Simulation summary

According to PBE+D3(BJ), rock-salt InAs (Fm-3m) has a computed energy gap of 0.00 eV. Measurements on InAs (F-43m) find a band gap of 0.36 eV (300 K). According to SevenNet-0 (machine-learned potential), HfZrSiGeO8 (No. 3) has a G_VRH of 48.93 GPa, a polycrystalline Young's modulus (Hill) of 134.6 GPa, a maximum phonon frequency at Γ (simulation cell) of 867.5 cm⁻¹ and a ΔE_mix vs. C222 HfZrSi2O8 and C222 HfZrGe2O8 of -0.839 meV/atom.